Computed values

TiAl on H-terminated diamond(111) by DFT (r2SCAN) → interface energy 0.72 J/m²
Pt(111)/spinel-structured MgGa2O4(001) interface by r²SCAN+rVV10 → spacing 2.29 Å